At the ωB97X-D3(BJ) level, gaseous Ti(C5Me5)H3⁻ (doublet, anion of: trihydrido(pentamethylcyclopentadienyl)titanium) shows a charge on the Ti atom from Hirshfeld population analysis (HPA) of 0.09 e, a Hirshfeld charge on the pentamethylcyclopentadienyl ligand of -0.40 e, a lowest partial atomic charge (Hirshfeld) on a lone hydrogen attached to the central titanium of -0.26 e, a highest Hirshfeld (stockholder) charge on a single-atom hydrogen ligand of the titanium center of -0.22 e, a Hirshfeld Nα − Nβ for the Ti atom of 0.89 and a Hirshfeld spin population on the pentamethylcyclopentadienyl ligand of 0.09.